At the transition-state theory on rev-vdW-DF2//r²SCAN+rVV10 (no better than guessing on published processes) level, the initial uptake of MoCl5 after the inhibitor bis(dimethylamino)dimethylsilane (100 Pa; a full layer wherever it stays) on bare Mo(110) versus methylated amorphous SiO₂ (a model of SiOCH), with 2.8 Si-CH₃ and 1.4 OH per nm² (precursor partial pressure 10 Pa) (remark: this method missed its lab check on sticking probabilities; first steps on ideal surfaces, not a film's selectivity; one patch of a glass that a learned potential made; the slab may have a lower form; this approach missed its lab check on selectivity; uptake on Mo(110) is rough) shows a log10 of the uptake rate ratio of Mo(110) to SiOCH at 250 °C of 19.6, a log10 of the uptake rate ratio of Mo(110) to SiOCH at 400 °C of 16.3 and a log10 of the uptake rate ratio of Mo(110) to SiOCH at 550 °C of 14.2.